DFT results

With HSE06@PBE, we obtain for a two-dimensional (2D) nanosheet of ordered W0.25Mo0.75S0.25Se1.75 a calculated VBM–CBM gap of 2.00 eV.

With GGA-PBEsol, we obtain for BiRuO3 (R3c) (+2.25% shear deformation between [0001] and [1-100]) a DOS within ~0.2 eV of E_F of 0.620 states/eV per atom, a strain energy per atom of 1.634 meV/atom and a shear stress of 1.978 GPa.

Calculations on ordered Ge0.2Si0.8C (P3m1) (in the unit cell of SnSi4C5) with GGA-PBE yield a calculated VBM–CBM gap of 1.80 eV.

With MACE-MPA-0 (machine-learned potential), we obtain for Fe2Ni3 (R-3m) (under biaxial strain of +1.5% in the (0001) plane) a strain energy per atom of 5.599 meV/atom and an average in-plane normal stress (+ tensile, − compressive) of 5.044 GPa.